First-principles data

A neutral carbon-site vacancy (next to 2 C) in C3Se2Cl4 in P21/m, #11 (36-atom supercell) was studied in r²SCAN+D3(BJ), where its average nearest-neighbor outward relaxation at the defect site equals -0.210 Å and its largest atomic shift in the host crystal equals 1.221 Å.
Within r2SCAN, a neutral As vacancy (8-fold site) in Ba2La4As3N2 in I4/mmm (33-atom cell) is found to have an average nearest-neighbor outward relaxation at the defect site of 0.047 Å and a largest atomic shift in the host crystal of 0.072 Å.
Within r²SCAN+D3(BJ), a neutral zirconium-on-hafnium antisite (next to 4 S) in Hf3ZrS7Te in Pm, #6 (24-atom supercell) is found to have an average nearest-neighbor outward relaxation at the defect site of 0.024 Å and a largest atomic shift in the host crystal of 0.028 Å.
Within r2SCAN, a neutral cobalt-on-iridium antisite in IrRhCo2 in I-4m2, #119 (36-atom supercell) is found to have an average nearest-neighbor outward relaxation at the defect site of -0.034 Å and a largest atomic shift in the host crystal of 0.059 Å.
Within HSE06, a neutral sulfur-on-tellurium antisite (site 1 of 6) in Mg2Zn5STe6 in R3m, #160 (42-atom supercell) is found to have an average nearest-neighbor outward relaxation at the defect site of -0.260 Å.
Within r2SCAN, a neutral selenium-site vacancy (site 1 of 4) in MgCd7Se4Te4 in P3m1, #156 (48-atom supercell) is found to have an average nearest-neighbor outward relaxation at the defect site of -0.418 Å and a largest atomic shift in the host crystal of 1.037 Å.
A neutral tantalum-site vacancy in LiBa4Ta3O12 in Im-3m, #229 (40-atom supercell) was studied in r2SCAN, where its average nearest-neighbor outward relaxation at the defect site equals 0.125 Å and its largest atomic shift in the host crystal equals 0.127 Å.
Within r2SCAN, a neutral yttrium-site vacancy (next to 2 As, 1 P and 3 Te) in Y6As2PTe3 in P-1, #2 (36-atom supercell) is found to have an average nearest-neighbor outward relaxation at the defect site of 0.017 Å and a largest atomic shift in the host crystal of 0.089 Å.
A neutral tin-on-gold antisite (site 2 of 3) in Au5Cu3Sn8 in P-3m1, #164 (48-atom supercell) was studied in r2SCAN, where its average nearest-neighbor outward relaxation at the defect site equals 0.104 Å and its largest atomic shift in the host crystal equals 0.136 Å.
A neutral iodine-on-thallium antisite in TlIO3 in R3m, #160 (45-atom supercell) was studied in r2SCAN, where its average nearest-neighbor outward relaxation at the defect site equals 0.101 Å and its largest atomic shift in the host crystal equals 0.439 Å.
A neutral tellurium-site vacancy (4-fold site) in Hf2Sn2S5Te3 in Cm, #8 (36-atom supercell) was studied in r2SCAN, where its average nearest-neighbor outward relaxation at the defect site equals 0.077 Å and its largest atomic shift in the host crystal equals 0.316 Å.
Within r2SCAN, a neutral gold-site vacancy (site 2 of 3) in Au5Ag6Cu in Immm, #71 (36-atom supercell) is found to have an average nearest-neighbor outward relaxation at the defect site of -0.041 Å and a largest atomic shift in the host crystal of 0.066 Å.